Task: estimate the transition-state theory on r2SCAN+rVV10 result for the reaction O-H* + TiBr4 → O-TiBr3* + HBr on a-SiO₂ (4.1 OH/nm²) (1.45 nm² surface unit cell, gas-phase pressure of 10 Pa) (remark: this method missed its lab check on sticking probabilities; a higher saddle may lie on the way; a lower path may exist; one patch of a glass that a learned potential made; the adsorbed and transition states count from slightly different forms of the surface; the slab has a lower form).
Answer: log10 of net reaction events per site per second at 150 °C, disregarding competing reactions 2.0, log10 of net reaction events per site per second at 250 °C, disregarding competing reactions 1.4, log10 of net reaction events per site per second at 350 °C, disregarding competing reactions 1.0 and log10 of net reaction events per site per second at 450 °C, disregarding competing reactions 0.7

Q: What does ωB97M(2)//PBE0-D3(BJ) give for the gas-phase reaction Zr(NEt2)4 + NH3 → Zr(NH2)(NEt2)3 + HNEt2 (remark: not checked against measurements)?
A: The ΔH_rxn at 298 K is -0.7 kJ/mol.

Task: estimate the DFT-HSE06 result for amorphous gallium zinc oxide (2:1 Ga:Zn) with one O replaced by Cl (Ga–O bond distances of 1.86, 1.92 and 2.02 Å at this oxygen site before the defect is introduced) (remark: a learned potential made the glass; not checked against measurements; one site in one model).
Answer: energy change on filling the oxygen vacancy from ½Cl₂ (charge 0 before and +1 after, Fermi level at the conduction band edge, negative if favourable) -1.66 eV and energy change on filling the oxygen vacancy from ½Cl₂ (charge +2 before and +1 after, Fermi level at the conduction band edge, negative if favourable) -2.05 eV

Q: What does rev-vdW-DF2 give for the band of the rock of CH3 bonded to Si (mixed with the wag of SiH2 bonded to C and Ge; Si-C stretch of CH3 bonded to Si; the lower in wavenumber of 2 such; one mode per cell) at the reacting site after the step SiH3CH3(g) → SiH2CH3* + H* (at the two atoms of one dimer (bare Ge and bare Ge)) on otherwise H-covered Si(001)-2×1 (2.4 nm² cell) (remark: not checked against measurements; the product may have lower forms)?
A: The IR band intensity per simulation cell (electric field along the surface normal) is 7.3 km/mol.